According to TASK, a near-interface N dangling bond back-bonded to three Ga for SiO$_{2}$ on polar GaN faces (distance from interface 2 1.1 Å, within GaN, (000-1) N-face in contact with SiO$_{2}$) (remark: one site in one model; shallow levels aren't counted) has a lowest-energy charge state with the Fermi level at the GaN valence band edge of 0.00 e and a stable charge state at the CBM of GaN of -1 e.
At the DFT-HSE06 level, an N(Si)2 dangling-bond defect near the interfaces of Si$_{3}$N$_{4}$ with the polar faces of GaN (amorphous Si$_{3}$N$_{4}$ on GaN(0001) (Ga face), interface no. 1, 3.3 Å from the interface into the Si$_{3}$N$_{4}$) (remark: one site in one model; shallow levels aren't counted; the defect moves or rebonds away from this site) shows a lowest-energy charge state with the Fermi level at the GaN valence band edge of 1 e and a stable charge state at the CBM of GaN of -1 e.